Task: estimate the r2SCAN result for NpRhIrGaSi (P4/nmm, No. 129).
Answer: density 12.02 g/cm³, energy above competing phases -23 meV/atom, cohesive energy 5.81 eV/atom and states at Fermi level 0.62 per eV per atom

Task: estimate the r2SCAN result for Y2Mn3Fe (R-3m).
Answer: density 5.70 g/cm³, energy above competing phases 85 meV/atom, cohesive energy 3.75 eV/atom and states at Fermi level 0.88 per eV per atom

Task: estimate the r²SCAN+D4 result for YZrCl7 (R3).
Answer: density 2.67 g/cm³

Q: What does r2SCAN give for LaRh2Be2 (I4/mmm)?
A: The density is 7.60 g/cm³, the cohesive energy is 5.02 eV/atom and the states at Fermi level is 0.36 per eV per atom.

Q: What does PBE give for NdMo₂SiC (Cmcm, No. 63)?
A: The density is 7.38 g/cm³, the energy above competing phases is 10 meV/atom and the states at Fermi level is 0.50 per eV per atom.

Q: What does r²SCAN+rVV10 give for PbCd(CN₂)₂ (I4̄2d, No. 122)?
A: The density is 5.53 g/cm³ and the cohesive energy is 4.81 eV/atom.

Task: estimate the r2SCAN result for Cs₂Sc₃F₁₁ (Pmmm, No. 47).
Answer: density 3.36 g/cm³, energy above competing phases 28 meV/atom and cohesive energy 5.41 eV/atom

Q: What does r²SCAN+rVV10 give for Li₁₃Sb₃Te₂ (C2/m, No. 12)?
A: The density is 3.41 g/cm³, the energy above competing phases is 19 meV/atom and the cohesive energy is 2.78 eV/atom.